Computed values

Si0.5Ge0.5(100)-(2×1), with one H on each dimer atom, then modified (added HF: 2.4 per nm²), recoil ejection of SiH2 from the surface, kick along the outward normal to the group SiH2 as a whole, which has 2 Si-Ge bonds to the surface and whose Si lies 2.95 Å below the highest atom, 1.22 nm² cell at 0 K, one trajectory after a recoil of 5.216 eV; r2SCAN molecular dynamics; spin magnetic moment within the atom-centered spheres of the SiH2 at 145.3 fs into the trajectory 0.00 μB; spin magnetic moment within the atom-centered spheres of the SiH2 at 178.3 fs into the trajectory 0.00 μB; spin magnetic moment within the atom-centered spheres of the SiH2 at 214.3 fs into the trajectory 0.00 μB; spin magnetic moment within the atom-centered spheres of the SiH2 at 253.3 fs into the trajectory 0.00 μB; spin magnetic moment within the atom-centered spheres of the SiH2 at 296.8 fs into the trajectory 0.00 μB